formula	symmetry	case	functional	remark	result
Rb4FeSbCl12	P4/mmm	-	PBE	-	electronic density of states near the Fermi level (within about 0.4 eV) 0.202 states/eV per atom; near-E_F spin polarization 34.88 %; maximum atom-resolved spin moment 3.879 Bohr magnetons
orthorhombic hafnium tin sulfide HfSnS4 (1 1 0) surface	Imma	5.1 Å thick layer	HSE06@PBE	-	calculated minimum direct energy gap 2.213 eV
monoclinic gallium scandium aluminum arsenide Ga4ScAlAs6	Cm	neutral H interstitial (H(i)), 36-atom supercell, referenced to the pure elements	PBEsol	doubtful: it includes the strain energy of another functional's geometry	formation energy 0.6 eV
In3PSb2	Imm2	(010) surface, 20.1 Å film	PBEsol	-	average nearest-neighbor distance ⟨d_NN⟩ 2.643 Å; slab thickness d between the centres of the outermost atoms 18.38 Å; smallest interatomic separation 2.526 Å
cubic Si5C3	P-43m	In on the Si site (InSi) (next to 4 Si), 1-in-20 replacement	LDA	doubtful: the moment doesn't fit the electron count, so bands are partly filled on this k-mesh	calculated highest occupied to lowest unoccupied eigenvalue gap 0.000 eV
monoclinic Na3ICl2	C2/c	-	SevenNet-0 (machine-learned potential)	-	isotropic aggregate V_S 1.921 km s⁻¹; Debye temperature derived from elastic moduli 212.1 K
trigonal NbSiC2	P3m1	-	PET-OMat-S (machine-learned potential)	-	formation energy 0.1 eV atom⁻¹
Ba2LaTaO6	R-3	neutral O vacancy, 30-atom cell, from the pure elements	PBE	-	formation energy 6.3 eV